rev-vdW-DF2 run on SiI2N(CH3)2 on Si-terminated tetragonal WSi2(112) finished: nearest surface Si distance from adsorbate N = 1.95 Å, nearest surface W distance from adsorbate Si = 2.49 Å, d_min(Si_ads-Si_surf) = 2.63 Å, nearest surface Si distance from adsorbate I = 3.02 Å, longest C-N bond length in the adsorbate = 1.49 Å, length of the N–Si bond in the adsorbed state = 1.94 Å
LAK on r2SCAN geometries run on amorphous In-Ga-Zn-O (In:Ga:Zn = 3:1:2), O atom (bonded to 2 In and 1 Ga at 1.85 to 2.20 Å), quenched structure 3, no defects (remark: such values missed their lab check; a learned potential made the glass) finished: NQCC C_Q for ¹⁷O = 4.61 MHz
r2SCAN ΔSCF on HSE06 geometries run on HfO2 on In-terminated InP(001), mean line of the regular Hf atoms inside the amorphous HfO2 in a stack (remark: one small model of the interface) finished: Hf 4f BE shift with respect to HfF4 vapour (energy zero: InP valence band maximum for the solid, vacuum level for the vapour) = -9.58 eV
ωB97M-V without VV10//ωB97X-D3(BJ) run on gaseous i-C3F7I, name: heptafluoro-2-iodopropane (remark: not checked against measurements) finished: mean static electronic polarizability volume α′ = 11.3 Å^3
ωB97M-V/SMD//B3LYP-D4 with no outer waters run on uncharged aqueous species [B(C6H5O2)(OH)2], trigonal planar, singlet, ligand bound by 1 phenolic O, protonated at phenolic O; ligand, in any protonation state: catecholate finished: highest occupied molecular orbital (HOMO) energy = -8.583 eV, LUMO energy (may be a diffuse state) = 0.665 eV, ΔE_solv (continuum model) = -58.7 kJ mol⁻¹, magnitude of the dipole moment = 1.67 D
r2SCAN run on amorphous In-Ga-Zn-O (In:Ga:Zn = 3:1:1), O atom (bonded to 2 In, 1 Ga and 1 Zn at 1.89 to 2.29 Å), quenched structure 4, no defects (remark: such values missed their lab check; a learned potential made the glass) finished: NQCC C_Q for ¹⁷O = 2.44 MHz, quadrupolar asymmetry = 0.56
r2SCAN run on ruthenium aluminide [Pm-3m], unsupported (111) film with a thickness of 1.12 nm, made, conduction along [10-1] at 300 K, decomposed by atomic-sphere projection, ordered array of 6.5 chlorine adatoms per nm² on the upper face of 13 atomic layers ending in aluminum on both sides finished: relative contribution of atomic layer 12 from the top (ruthenium) to the ballistic conductance = 16.2 %, relative contribution of atomic layer 13 from the top (aluminum) to the ballistic conductance = 1.7 %
r2SCAN run on wurtzite ZnO [P63mc], Mn on Zn's site finished: m_loc(Mn), q = +1, PAW-sphere projection = 3.68 Bohr magnetons, m_loc(Mn), q = 0, PAW-sphere projection = 4.43 Bohr magnetons
r2SCAN+rVV10 run on shorted metal-ferroelectric-metal structure of Pca2_1 ZrO2(001) with N-terminated WN(0001) as top and bottom electrodes, 8 cation planes thick, NiAs-type WN strained to fit the film, abrupt single-domain model, polarization counted from cubic fluorite, at the interface that the polarization points toward (remark: not checked against measurements; the electrode is strained by up to 6.8%; an electrode reconstructed; the film reconstructed here) finished: areal density of O(film)–W(electrode) contacts = 3.8 per nm², closest O(film)···W(electrode) contact = 2.07 Å, mean interfacial bond length between film O and electrode W = 2.07 Å, areal density of Zr(film)–N(electrode) contacts = 15.0 per nm², closest Zr(film)···N(electrode) contact = 2.22 Å, mean interfacial bond length between film Zr and electrode N = 2.29 Å
HSE06-D3//r2SCAN+rVV10 run on NEt3 adsorbed on amorphous SiO2 with 2.1 OSiMe3 and 2.1 OH per nm², coverage 0.69 per nm², intact (remark: not checked against measurements; one small patch, and a learned potential made the glass; the surface is metastable, as it has a lower form) finished: ΔE_ads (negative means binding) = -0.61 eV
r2SCAN+rVV10 run on clean strained Si(001)-(2×1), ε_∥ = −1.5%, reaction Ge (adatom) + Si (top layer) → Ge (top layer) + Si (adatom) (an adatom's exchange into the top layer), 2.29 nm² surface cell (remark: not checked against measurements; a bare dimer is flat rather than buckled in some state) finished: reaction energy ΔE = 0.29 eV
r2SCAN run on melt-quenched amorphous InGaZnO4 (quench rate 270 K/ps), O atom (bonded to 2 In and 2 Zn; 3.92 Å from the defect) at interstitial H (charge +1; as a hydroxyl; nearest metals Ga at 2.4 Å, Zn at 2.6 Å, Ga at 2.6 Å, In at 2.7 Å and In at 2.7 Å) (remark: such values missed their lab check; a learned potential made the glass) finished: NQCC C_Q for ¹⁷O = 4.73 MHz, quadrupolar asymmetry = 0.73
PBEsol on r2SCAN+rVV10 geometries run on perovskite LaScO3, (001) film at +3% biaxial strain, space group P21/m, pseudocubic axes a ≤ b (remark: this method missed its lab check) finished: ε_∞ along a = 4.95, bb component of the electronic dielectric tensor = 5.11, high-frequency dielectric constant along c = 5.12
r2SCAN+rVV10 run on bare W(110), reaction HfCl4 → HfCl3* + Cl* at a full inhibitor layer of 1,3-diisopropylimidazol-2-ylidene (bound by IiPr → C9H15N2* + ½ H2; 1.3 per nm²), 1.48 nm² cell (remark: not checked against measurements) finished: TS energy relative to separated reactants = -2.34 eV, barrier height measured from the adsorbed state = 0.03 eV, ΔE_TS = E_TS(with inhibitor) − E_TS(without inhibitor), best site on each surface = 0.68 eV, ΔE, separated reactants → adsorbed products = -2.60 eV
HSE06 run on monoclinic zirconium dioxide, C_i diffusion, path: the lowest for long-range travel along one line, charge +4 (remark: a rival form or path lies close; not checked against measurements) finished: minimum eigenvalue of ΔP_ij = P_ij(saddle) − ⟨P_ij(ground state)⟩, averaged over orientations, P being the elastic dipole tensor (positive for expansion) = -16.3 eV, ΔP_2 (ΔP_1 ≤ ΔP_2 ≤ ΔP_3), principal values of the saddle-point elastic dipole minus the orientation-averaged ground-state dipole, positive = expansive = -6.9 eV, largest principal value of the saddle-point elastic dipole tensor relative to the orientationally averaged ground-state dipole tensor (positive for lattice expansion) = 14.4 eV
r2SCAN with semicore states run on a-In-Zn-O (cation ratio In:Zn = 1:5), In atom (bonded to 5 O at 2.12 to 2.24 Å), quenched structure 1, no defects (remark: such values missed their lab check, which had only other elements; a learned potential made the glass) finished: ¹¹⁵In nuclear quadrupole coupling constant (C_Q) = -175 MHz
r2SCAN+rVV10 run on bare (111) face of copper, reaction MoO2Cl2 → MoO2Cl* + Cl*, 0.88 nm² supercell (remark: not checked against measurements) finished: energy of the adsorbed products relative to the separated reactants, with surface annealing = -1.91 eV
r2SCAN run on In2O3 in the amorphous phase, O atom (bonded to 4 In; 3.89 Å from the defect) at an O vacancy (charge +2; the missing O was bonded to 4 In; nearest metals In at 2.0 Å, In at 2.4 Å, In at 2.5 Å, In at 2.7 Å and In at 3.2 Å) (remark: not checked against measurements; a learned potential made the glass; includes a lasting rearrangement of the glass; without the cell's charged background, about 0.2 eV higher per unit of positive charge; with the core hole its sign may differ) finished: O 1s binding energy shift in the initial-state approximation, relative to the O mean in the pristine film = 0.08 eV, initial-state O 1s core-level shift (CLS) from the same atom's binding energy in the pristine structure = 0.07 eV
r2SCAN run on Ir [Fm-3m], interstitial Br, most stable site, Br next to 4 Ir (remark: rough, from a coarse k-mesh) finished: defect relaxation volume = 29.1 Å^3
RPBE//rev-vdW-DF2 run on reaction TiCpCl3* + H* → TiCpCl2* + HCl* on Si-terminated C54-TiSi2(111) (remark: this method puts whole depositions too far uphill) finished: reaction energy for separately adsorbed reactants and products = 1.03 eV
r2SCAN+rVV10 run on short-circuited capacitor of tetragonal P4mm BaTiO3(001) with TiC(001) electrodes, 16 cation planes thick, ending in TiO2 below and BaO above, rock-salt TiC strained to fit the film, abrupt single-domain model, polarized away from the top interface, planes counted from the interface that the polarization points away from (remark: not checked against measurements; the electrode is strained by up to 8.2%) finished: DOS(E_F) of cation plane 1 = 0.0043 per eV per cation, DOS(E_F) of cation plane 2 = 0.28 per eV per cation, DOS(E_F) of cation plane 3 = 0.0027 per eV per cation, DOS(E_F) of cation plane 4 = 0.16 per eV per cation, DOS(E_F) of cation plane 5 = 0.0017 per eV per cation, DOS(E_F) of cation plane 6 = 0.11 per eV per cation
r2SCAN + T-matrix and Boltzmann transport run on wurtzite gallium(III) nitride [P63mc], hafnium-on-gallium substitution, charge state +1, free-carrier scattering neglected, defect concentration 1 × 10²⁰ cm⁻³, T = 300 K, RTA (remark: this method missed its lab check on dopants that give free carriers; the defect's scattering is probably a little low) finished: frequency at which the cumulative κ_L reaches 50% of its total = 2.2 THz, phonon mean free path (MFP) at which cumulative κ reaches 50% of the total = 310 nm
DD-PBE0 on r2SCAN geometries run on interstitial In in amorphous Ta2O5, lowest-energy site per supercell, averaged over supercells (remark: not checked against measurements; a learned potential made the glass) finished: transition level (+3/+1) above E_v = 3.39 eV
B3LYP-D4/C-PCM with no outer waters run on aqueous species Cu(C2H8N2)2(H2O)2²⁺, octahedral, doublet, ligand bound by 4 amine N; ligand, in any protonation state: ethylenediamine finished: r(Cu–N_amine) = 2.051 Å, shortest Cu–O(water) distance = 2.532 Å, maximum Cu–O distance to coordinated water = 2.538 Å
r2SCAN run on amorphous In-Ga-Zn-O (In:Ga:Zn = 4:2:3), O atom (bonded to 2 In and 1 Ga; 3.39 Å from the defect) at interstitial H (charge -1; as H on metal; nearest metals In at 1.8 Å, In at 2.2 Å, Zn at 2.4 Å, In at 2.5 Å and In at 3.1 Å) (remark: such values missed their lab check; a learned potential made the glass; usually not the lowest form at this charge) finished: NQCC C_Q for ¹⁷O = 4.43 MHz, quadrupolar asymmetry = 0.69
PBE0-D3(BJ)/SMD//B3LYP-D4 run on reaction in which H2SO5 oxidizes the Si-Si bond of the silicon model cluster Si(SiH3)2(OH)-SiH3 in water, 1 mol dm⁻³ preassociated etchant, 3 further water molecules treated explicitly, oxidation in more than one elementary step (remark: this method missed its lab check; the change with temperature is unreliable) finished: log10 of the pseudo-first-order Eyring rate constant per bond in s⁻¹ at 80 °C and 1 mol/L preassociated etchant = -1.3, log10 of the pseudo-first-order Eyring rate constant per bond in s⁻¹ at 130 °C and 1 mol/L preassociated etchant = -0.7
rev-vdW-DF2 run on surface reaction CH2N_ads → HCN_ads + H_ads on Al3Sc(111), Al/Sc termination (remark: not checked against measurements) finished: reaction energy for separately adsorbed reactants and products = 0.25 eV
ωB97M-V//ωB97X-D3(BJ) run on the gas-phase dissociative electron attachment e⁻ + Ni(CO)3 → Ni(CO)2⁻ + CO (remark: not checked against measurements; the double hybrid and the other functionals disagree) finished: thermochemical threshold at 0 K = 0.82 eV
r2SCAN with semicore states run on a-In-Zn-O (cation ratio In:Zn = 5:1), O atom (bonded to 3 In and 1 Zn at 2.07 to 2.26 Å), quenched structure 1, no defects (remark: such values missed their lab check; a learned potential made the glass) finished: NQCC C_Q for ¹⁷O = 2.86 MHz
transition-state theory on ωB97M-V//r2SCAN+rVV10 run on a-Si3N4 slab terminated by NH2 (4.3 nm⁻²) and NH (4.3 nm⁻²), HfCl4 adsorbed on a full inhibitor layer of CF3COOH (bound by CF3COOH + NH2* → C2O2F3* + NH3; 3.4 per nm²), A = 1.16 nm², P = 10 Pa (remark: not checked against measurements; one patch of a glass that a learned potential made; the slab has a lower form; with estimated vibrations) finished: common logarithm of the fraction of sites occupied by the intact molecule at equilibrium at 250 °C, disregarding reactions = -2.8
r2SCAN-D4//ωB97X-D3(BJ) run on gas-phase oxidative addition of HI to Ni(PF3)3 to form NiHI(PF3)3 (remark: the same calculation in ωB97M-V missed its lab check on activation energies) finished: enthalpy of the singlet transition state for step 2 of 2 relative to the separated reactants at 298 K = -86.7 kJ mol⁻¹
CCSD(T)//PBE0-D3(BJ) run on gas-phase reaction TaCl4(NHEt) → TaHCl4 + HN=CHMe (remark: not checked against measurements) finished: ΔH_rxn at 298 K = 206.5 kJ mol⁻¹